DFT results

Ge1 Pb2 Se1 Te2 in No. 15 / DFT-LDA (remark: doubtful: it includes the strain energy of another functional's geometry) / alloy formation enthalpy from the Immm parent compounds Pb<sub>2</sub>GeTe<sub>3</sub> and Pb<sub>2</sub>GeSe<sub>3</sub> 6.484 meV atom⁻¹
Pb4Ge2TeSe5 in C2/m / DFT-LDA (remark: doubtful: it includes the strain energy of another functional's geometry) / alloy formation enthalpy from the Immm parent compounds Pb<sub>2</sub>GeTe<sub>3</sub> and Pb<sub>2</sub>GeSe<sub>3</sub> 2.353 meV atom⁻¹